Simulation summary

## a-HfO2/ML-WS2, S atom (bonded to 3 W at 2.36 to 2.38 Å; 3.2 Å from the defect's centre; 1.4 Å into the monolayer WS2 from the other interface) at an S vacancy (charge -1; spin moment 1 μB; 1.5 Å into the monolayer WS2 from the interface) in a stack
HSE06 on HSE06+D3(BJ) geometries results
remark: one small model of the interface
q_S (IAO, ground state): -0.18 e